## p(2×2) buckled-dimer reconstruction of clean Si(100), band of the Hf-Cl stretch of Cl bonded to Hf (the higher in wavenumber of 2 such; one mode per cell) at the reacting site after the step HfCl4 → HfCl3* + Cl*, 1.2 nm² surface cell
PBEsol results
remark: not checked against measurements; the product may have lower forms; rough, from few k-points
in-plane infrared intensity I_x + I_y per cell: 18 km/mol

## amorphous SiO₂ surface carrying 4.1 × 10¹⁴ OH/cm², band of the bend of OH bonded to Si (mixed with the Si-O stretch of OH bonded to Si; motion of the slab's own bonds; the lower in wavenumber of 2 such; one mode per cell) at the reacting site before the step O-H* + SiH2I2 → O-SiH2I* + HI, 1.5 nm² surface cell
PBEsol results
remark: not checked against measurements; one small patch, and a learned potential made the glass; less sure, as it couples to atoms that were held; rough, from few k-points
in-plane infrared intensity I_x + I_y per cell: 380 km/mol